Computed values

Crystal & Symmetry & Method & Calculated energy gap [eV] \\
\hline
InAlO$_{3}$ & P6$_{3}$/mmc, hexagonal & DFT-PBE & 2.1 \\